Within PBEsol, La incorporated on the Y sublattice in tetragonal YFe2Ga2C (P4/mmm) (1 out of 4) is found to have a D(E) averaged from about 0.4 eV below to about 0.4 eV above E_F of 0.678 states/eV per atom.

Within HSEsol, hexagonal La6GaSn2 (P-62m) is found to have a D(E) averaged from about 0.2 eV below to about 0.2 eV above E_F of 0.837 states/eV per atom.

Pt incorporated on the Ag sublattice in rhombohedral Mg4PdAg2 (R-3m) (1 out of 8) was studied in mBEEF (remark: doubtful: it includes the strain energy of another functional's geometry), where its substitution energy E_sub equals -1.47 eV.

orthorhombic LaPt2Au2 (Immm) was studied in PBEsol, where its volume per atom equals 19.8 Å³ per atom.

A neutral Zr monovacancy (next to 3 C and 3 N) in rhombohedral Zr3NbC2N2 (R-3m) (32-atom supercell, referenced to the pure elements) was studied in PBEsol, where its ΔE_f equals 5.26 eV.

monoclinic MgZnGa4O8 (C2/m) was studied in DD-RSH-CAM, where its computed maximum gap around the Fermi energy equals 5.523 eV and its computed electronic gap between occupied and empty levels equals 5.523 eV. When Zn0.5Mg0.5Ga2O4 (alloy, spinel, Fd-3m) is measured, the optical gap is 4.75 eV (single crystal, pseudo-direct, optical absorption).

orthorhombic lithium metathiogermanate (Imm2) was studied in N12, where its strong optical absorption onset E_onset at 10 μm⁻¹ equals 3.595 eV, its R(589 nm) equals 17.59 %, its n(589 nm) equals 2.441, its extinction coefficient κ (λ = 589 nm) equals 0.082, its n(193 nm) equals 2.312 and its extinction coefficient κ (λ = 193 nm) equals 1.283.

Within LDA, the (10-10) surface of Sc8Te (P-62m) (7.2 Å film) (remark: doubtful: it includes the strain energy of another functional's geometry) is found to have a specific surface energy of 1.58 J/m2.